Simulation summary

According to rev-vdW-DF2, the reaction Ni(EtCp)2(g) + 14 H2O2(g) → Ni(s) + 14 CO2(g) + 23 H2(g) (remark: this method missed its lab check, putting depositions too far uphill) has an electronic reaction energy of -35.52 eV, a reaction free energy with each gas at 1 bar (200 °C) of -52.03 eV, a reaction free energy with each gas at 1 bar (300 °C) of -54.56 eV and a reaction free energy with each gas at 1 bar (400 °C) of -57.12 eV.

According to RPBE, Zn_4/NiAl(110) (clean surface) (putative global minimum, unreacted with the surface) (remark: the same calculation in r2SCAN+rVV10 missed its lab check; a larger cell may hold a lower, longer shape) has a binding energy per atom against isolated adatoms (positive if bound) of 0.07 eV, an energy to detach one atom as an isolated adatom of 0.06 eV, an energy per atom relative to the bulk metal of 0.01 eV, a binding energy per atom against free atoms (positive if bound) of 0.73 eV and an energy to split into adsorbed clusters of 2 and 2 atoms of 0.13 eV.

According to r²SCAN molecular dynamics, one impact of a neutral 5 eV O atom on monolayer of MoS2 (incident along the normal, aimed at a point 0.1 Å from the highest Mo atom, on a line that passes 1.77 Å from S at the top and 1.80 Å from S at the top, slab at 0 K, depths below the host's highest atom, negative above it) (remark: the total energy wasn't well conserved; one trajectory, not a mean) has a kinetic energy of the slab (at 73.6 fs) of 2.22 eV, a kinetic energy of the slab (at 94.7 fs) of 2.01 eV, a kinetic energy of the slab (at 220 fs) of 4.64 eV, a kinetic energy of the slab (at 303 fs) of 2.91 eV, a kinetic energy of the slab (at 410.3 fs) of 2.19 eV and a kinetic energy of the slab (at 564.8 fs) of 3.49 eV.

At the r²SCAN on r²SCAN+rVV10 geometries level, a C atom (bonded to H, N and 2 C; one of 4 alike) of intact adsorbed bis(N,N'-diisopropylacetamidinato)magnesium on silanol-terminated SiO2 (α-cristobalite, (101) face) with 4.9 single ≡Si–OH sites per nm² (adsorbate coverage of 0.61 per nm²) (remark: at best metastable, as a reacted form is lower) shows a Bader charge of C (ground state) of 0.47 e, a Bader charge of C (with the core hole, counting its charge) of -0.69 e, an adsorbate's gain of Bader electrons with the core hole (which overstates the charge transfer) of 0.07 and a range of the initial-state C 1s shifts over the like atoms (highest less lowest) of 0.15 eV.